formula	space group	case	theory	result
RbYOSe	Pmm2	on the lattice of RbYOS	HSE06@PBE	calculated minimum vertical band gap 1.801 eV
GeSi3C3Sn	#156	-0.75% biaxial strain in the (10-10) plane	GFN1-xTB (tight binding)	average volume per atom 13.9 A^3/atom
MnCoB8	#10	-1.5% biaxial strain in the (001) plane	vdW-DF-cx	magnetic moment per atom 0.06 μB per atom
Ga2SeS	P-6m2	-1.5% biaxial strain in the (0001) plane	PBE+D3(BJ)	lowest optical-branch frequency at the BZ center (negative for an imaginary mode) 22.72 cm-1